ωB97X-D3(BJ) predicts that the transition state of the gas-phase protolysis Ru(C2H5)Cp(CO)2 + H2O2 → Ru(OOH)Cp(CO)2 + C2H6 (step 2 of the 2-step singlet mechanism) has an imaginary frequency ν‡ (absolute value) of 59 cm⁻¹, an internuclear distance R(C–O) of the additional bond between the two reactant fragments of 1.47 angstrom, a MBO of the extra C–O bond between the two reactants of 0.65 and a sum of Hirshfeld charges on the atoms of the first reactant of 0.03 e.
B3LYP-D4/C-PCM gives the second transition state in the aqueous cleavage of the Ga-O bond of Ga(OH)2(H2O)-OGa(OH)2(H2O) (a cluster model of Ga2O3) by two HF (3 further explicit waters, etchant at 1 mol/L, its parts already together, a path on which the metal first binds the new group; at this point: Ga-F forms) an imaginary frequency (absolute value) of 52 cm⁻¹ and an angle between the incoming and leaving groups at the reaction center of 76 degrees.